Simulation summary

Crystal	System	Theory	Result
GaN	Fe(Ga)-Ca(Ga) associate, charge 0, spin 2, about Cs symmetry, nucleus: Ga with 4 N at 1.94 to 1.96 Å, 3.21 Å from the atom with the most spin, mean of 2 alike	DD-PBE0 on HSE06 geometries	⁶⁹Ga nuclear quadrupole coupling eQV_zz/h 7.87 MHz; ∫(ρ↑ − ρ↓) dV over the atom's Voronoi cell 0.013 electrons
beta-Ga2O3	Re(Ga) center, charge +2, spin 1, on the Ga site with 6 O at a mean 2.00 Å, about C1 symmetry, nucleus: Ga with 4 O at 1.81 to 1.92 Å, 3.41 Å from the atom with the most spin	hybrid DFT (HSE06)	⁶⁹Ga nuclear quadrupole coupling eQV_zz/h 32.8 MHz; η_EFG 0.15; ∫(ρ↑ − ρ↓) dV over the atom's Voronoi cell 0.008 electrons; s contribution to the site's PAW-sphere spin magnetisation 0.003 electrons; PAW-sphere p spin population of the atom 0.006 electrons; atomic d spin population ρ_d (PAW sphere) 0.001 electrons